First-principles data

Q: What does r²SCAN give for Ti3MoZn [Cmcm]?
A: The plasma frequency is 2.56 eV, the rms Fermi velocity is 2.27 ×10⁵ m/s, the resistivity times mean free path is 20.1 ×10⁻¹⁶ Ω m², the lowest plasma frequency is 2.14 eV, the highest plasma frequency is 2.85 eV and the resistivity times mean free path along best axis is 16.9 ×10⁻¹⁶ Ω m².

Task: estimate the r2SCAN+rVV10 result for Ba2MgS3 [Pnma].
Answer: bulk over shear modulus 1.77, longitudinal sound speed 4.58 km/s, transverse sound speed 2.60 km/s, mean sound speed 2.89 km/s, Debye temperature 285 K and minimum lattice thermal conductivity 0.60 W/(m K)

Q: What does r²SCAN give for EuPdSbO6 [P-31c]?
A: The formation energy is -1.71 eV/atom.

Task: estimate the r2SCAN+rVV10 result for CaPtBr5 [C2/c].
Answer: field gradient Vzz (Ca) 3.25 ×10²¹ V/m², field gradient's asymmetry (Ca) 0.34, quadrupole coupling size (Ca) 3.21 MHz and highest NQR line (Ca) 0.680 MHz

Task: estimate the HSE06 result for LaFeN2 [P3121].
Answer: calculated band gap 2.49 eV

Task: estimate the r2SCAN+U result for double perovskite Nd2NiMnO6.
Answer: bulk over shear modulus 2.08, longitudinal sound speed 6.33 km/s, transverse sound speed 3.43 km/s, mean sound speed 3.83 km/s, Debye temperature 505 K and minimum lattice thermal conductivity 1.4 W/(m K)

Task: estimate the r²SCAN result for BaCaAu4 [P6/mmm].
Answer: interband ε2 (3 eV) 6.7 and interband ε2 (5 eV) 5.3

Task: estimate the r2SCAN+rVV10 result for RbK3Na2Bi2 [P3m1].
Answer: electron effective mass 0.11 m_e

Task: estimate the HSE06 result for C10H10Cu3N4O12 [P21/c].
Answer: calculated least direct gap 3.62 eV

Q: What does r2SCAN+rVV10 give for La5SbTe4 [I4/mmm]?
A: The volume is 33.9 Å³/atom.

Task: estimate the r2SCAN+rVV10 result for Ba6Ge2ON [Fm-3m].
Answer: absorption of a small sphere in water (400 to 700 nm) 14 μm²/μm³ and absorption of a small sphere in water (700 to 1350 nm) 5.2 μm²/μm³

Task: estimate the r²SCAN result for Ca2Pt4Zn5 [Fmmm].
Answer: interband ε2 (0.5 eV) 72, interband ε2 (0.75 eV) 42, interband ε2 (1 eV) 39, interband ε2 (1.25 eV) 35, interband ε2 (1.5 eV) 27 and interband ε2 (2 eV) 13

Task: estimate the r2SCAN+rVV10 result for Y4RhTe2S [P2/m].
Answer: states at the Fermi level 0.56 per eV per atom

Q: What does r²SCAN give for Hf4CuGa [P4/mcc]?
A: The unscreened plasma energy of free electrons is 3.23 eV, the least unscreened plasma energy over polarisations is 2.36 eV, the lowest plasmon is 16.33 eV, the plasmonic quality −ε1/ε2 at 633 nm is 0.18, the sunlight absorbed by an opaque piece is 40 % and the daylight through a 10 nm film is 31 %.

Task: estimate the r²SCAN result for Ca2RhPd3Sb4 [P-4m2].
Answer: wavelength (dip in reflectance) 490 nm and reflectance (dip in reflectance) 30 %

Q: What does r2SCAN+rVV10 give for NbO2Cl [Pnma]?
A: The hole density of states mass is 7.2 m_e, the effective density of valence states at 300 K is 4.8e+20 per cm³ and the distance to the next valence band is 0.00 eV.